Simulation summary

With r2SCAN+U, we obtain for TaFeSr2O6 (010) (P21/c) (terminated by 2 O, with Sr2FeTaO2 beneath) an occupied surface-state energy relative to the VBM of 0.63 eV and a direction-averaged surface stress (tensile positive) of 1.0 N/m. Calculations on GaScZn3BaO7 (11-20) (P63mc) (terminated by half a layer of Zn2O4, with BaZnScGaO3 beneath) with r²SCAN yield an occupied surface-state energy relative to the VBM of 0.33 eV and a direction-averaged surface stress (tensile positive) of -0.2 N/m. Calculations on TiMg2Y3S8 (10-11) (R-3m) (terminated by half a layer of Y, with Mg beneath) with r²SCAN yield an occupied surface-state energy relative to the VBM of 0.36 eV and a direction-averaged surface stress (tensile positive) of 0.0 N/m. With r²SCAN, we obtain for delafossite CuLaO2 (02-21) (terminated by half a layer of La, with O beneath) an occupied surface-state energy relative to the VBM of 0.15 eV, an energy separation of unfilled surface states below the conduction-band bottom of 0.51 eV and a direction-averaged surface stress (tensile positive) of -0.2 N/m.